Computed values

Compound; Space group; Functional; Result
BaH2; #225; DFT-PBE; "lowest zone-center optical phonon frequency (negative if imaginary) 512.9 cm^-1; mean high-frequency relative permittivity 3.691"
Al8P7N; #160; DFT-PBE; formation energy -0.59 eV/atom